DFT results

Q: What does r²SCAN give for a (1 0 0) slab of BaAu2GaAl [P4/nmm, tetragonal] (film thickness 4.6 Å)?
A: The work function is 3.25 eV.

Task: estimate the HSE06 result for Ni_Ge in A15 Mo3Ge (1 out of 8).
Answer: density of states within about 0.4 eV of the Fermi level 0.396 states/eV per atom

Task: estimate the rVV10 result for neutral V_O in SnZrO3 [R-3, rhombohedral] (supercell size: 40 atoms, reference: pure elements).
Answer: formation energy 5.62 eV

Task: estimate the r²SCAN result for a (1 1 0) slab of TiTa4Mn5 [P4/mmm, tetragonal] (film thickness 6.4 Å) (remark: doubtful).
Answer: work function 4.68 eV